rev-vdW-DF2 predicts that Ru(10-10) with subsurface interstitial B (1.4 B nm⁻², minimum-energy site for 2.15 Å ≤ depth ≤ 4.3 Å) (remark: this method missed its lab check on pure metals) has a reaction energy ΔE for BH3(g) → absorbed B + 3/2 H2(g) (ΔE < 0 exothermic) of -0.03 eV and an energy with respect to surface-adsorbed B of 1.32 eV.
RPBE on rescaled rev-vdW-DF2 geometries gives an interstitial P atom beneath the Al3Ti(110) surface with Al termination (1.4 P nm⁻², minimum-energy site for 2.15 Å ≤ depth ≤ 5 Å) (remark: the same calculation in rev-vdW-DF2 missed its lab check on pure metals; metastable, as a structure with a displaced host atom lies over 1 eV lower) a reaction energy ΔE for PH3(g) → absorbed P + 3/2 H2(g) (ΔE < 0 exothermic) of 1.47 eV and an energy with respect to surface-adsorbed P of 2.16 eV.
rev-vdW-DF2 predicts that an interstitial O atom beneath the ScSi(010) surface with Sc termination (c < a < b setting, O coverage 1.7 nm⁻², lowest-energy site at depth 2.15–4.3 Å) (remark: this method missed its lab check on pure metals; run without spin, though it may be magnetic) has an energy change on absorbing O from H2O(g) and releasing H2(g) (negative if energetically favourable) of -1.39 eV and an energy with respect to surface-adsorbed O of 0.10 eV.
BEEF-vdW on rescaled rev-vdW-DF2 geometries predicts that subsurface interstitial B under the ferromagnetic Ni(100) surface (1.8 B atoms/nm², most stable site 2.15 to 4.3 Å deep) (remark: the same calculation in rev-vdW-DF2 missed its lab check on pure metals) has a reaction energy ΔE for BH3(g) → absorbed B + 3/2 H2(g) (ΔE < 0 exothermic) of -0.71 eV and an energy with respect to surface-adsorbed B of 0.73 eV.
r²SCAN+rVV10 on rescaled rev-vdW-DF2 geometries gives interstitial S in the subsurface region of the Al-terminated γ-TiAl (110) surface (indices of the four-atom cell, 1.5 S atoms/nm², most stable site 2.15 to 5 Å deep) (remark: the same calculation in rev-vdW-DF2 missed its lab check on pure metals; the slab may have a lower magnetic state; metastable, as a structure with a displaced host atom lies lower) an energy change on absorbing S from H2S(g) and releasing H2(g) (negative if energetically favourable) of 0.76 eV and an energy with respect to surface-adsorbed S of 3.04 eV.
rev-vdW-DF2 gives subsurface interstitial N under the Si/Ti-terminated C54-TiSi2(131) surface (with a < b < c, N at 1.4 atoms/nm², most stable configuration at most 2.15 Å beneath the surface) (remark: this method missed its lab check on pure metals) a reaction energy ΔE for NH3(g) → absorbed N + 3/2 H2(g) (ΔE < 0 exothermic) of 0.56 eV and an energy with respect to surface-adsorbed N of 1.34 eV.
rev-vdW-DF2 gives subsurface F_i beneath Si/Ti-terminated TiSi(210) (axes b < c < a, 1.0 F atoms/nm², most stable site 2.15 to 4.3 Å deep) (remark: this method missed its lab check on pure metals) a fluorine incorporation energy for μ_F = E(HF) − ½ E(H2) (gas-phase references, negative if exothermic) of 1.72 eV and an energy with respect to surface-adsorbed F of 3.23 eV.
BEEF-vdW on rescaled rev-vdW-DF2 geometries gives Ni-terminated δ-Ni2Si(100) slab with O in a subsurface interstitial position (b<a<c axes, O at 1.9 atoms per nm², lowest-energy site in the 2.15–4.3 Å depth range) (remark: the same calculation in rev-vdW-DF2 missed its lab check on pure metals; the clean slab may be magnetic) an energy change on absorbing O from H2O(g) and releasing H2(g) (negative if energetically favourable) of 2.56 eV.
r²SCAN+rVV10 on rescaled rev-vdW-DF2 geometries gives an interstitial S atom beneath the ZrSi2(021) surface with Si termination (c < a < b setting, S coverage 1.6 nm⁻², lowest-energy site at depth 2.58–5.16 Å) (remark: the same calculation in rev-vdW-DF2 missed its lab check on pure metals; metastable, as a structure with a displaced host atom lies over 1 eV lower) an energy change on absorbing S from H2S(g) and releasing H2(g) (negative if energetically favourable) of 4.49 eV and an energy with respect to surface-adsorbed S of 6.60 eV.
r²SCAN+rVV10 on rescaled rev-vdW-DF2 geometries predicts that an interstitial B atom beneath the NbSi2(10-12) surface with Si termination (1.0 B nm⁻², minimum-energy site for 2.15 Å ≤ depth ≤ 4.3 Å) (remark: the same calculation in rev-vdW-DF2 missed its lab check on pure metals) has a reaction energy ΔE for BH3(g) → absorbed B + 3/2 H2(g) (ΔE < 0 exothermic) of -0.76 eV and an energy with respect to surface-adsorbed B of 0.41 eV.
rev-vdW-DF2 predicts that subsurface interstitial C under the Mo(100) surface (1.3 C atoms/nm², most stable site 2.15 to 4.3 Å deep) (remark: this method missed its lab check on pure metals) has an absorption energy (C referenced to gas-phase CH4 − 2 H2, negative = exothermic) of 2.06 eV and an energy with respect to surface-adsorbed C of 2.32 eV.
RPBE on rescaled rev-vdW-DF2 geometries predicts that subsurface interstitial N under the Nb(110) surface (1.6 N atoms/nm², most stable site 2.15 to 4.3 Å deep) (remark: the same calculation in rev-vdW-DF2 missed its lab check on pure metals) has a reaction energy ΔE for NH3(g) → absorbed N + 3/2 H2(g) (ΔE < 0 exothermic) of -1.24 eV and an energy with respect to surface-adsorbed N of 0.19 eV.
rev-vdW-DF2 predicts that Pt(111) with subsurface interstitial H (2.1 H nm⁻², minimum-energy site for 2.15 Å ≤ depth ≤ 4.3 Å) has a hydrogen absorption energy E_abs referenced to gas-phase 1/2 H2 (negative values are exothermic) of 0.63 eV.
r²SCAN+rVV10 on rescaled rev-vdW-DF2 geometries gives subsurface interstitial Cl under the Ti(0001) surface (1.9 Cl atoms/nm², most stable site up to 2.15 Å deep) (remark: the same calculation in rev-vdW-DF2 missed its lab check on pure metals; magnetic, but relaxed without spin) a chlorine incorporation energy for μ_Cl = E(HCl) − ½ E(H2) (gas-phase references, negative if exothermic) of 0.05 eV and an energy with respect to surface-adsorbed Cl of 3.20 eV.
BEEF-vdW on rescaled rev-vdW-DF2 geometries predicts that subsurface interstitial N in stepped Rh(211) (1.4 N nm⁻², minimum-energy site for 2.15 Å ≤ depth ≤ 4.3 Å) (remark: the same calculation in rev-vdW-DF2 missed its lab check on pure metals) has a reaction energy ΔE for NH3(g) → absorbed N + 3/2 H2(g) (ΔE < 0 exothermic) of 2.60 eV and an energy with respect to surface-adsorbed N of 2.29 eV.
BEEF-vdW on rescaled rev-vdW-DF2 geometries predicts that subsurface interstitial B under the Si-terminated tetragonal WSi2(112) surface (1.2 B atoms/nm², most stable site 2.15 to 4.3 Å deep) (remark: the same calculation in rev-vdW-DF2 missed its lab check on pure metals) has a reaction energy ΔE for BH3(g) → absorbed B + 3/2 H2(g) (ΔE < 0 exothermic) of -0.03 eV.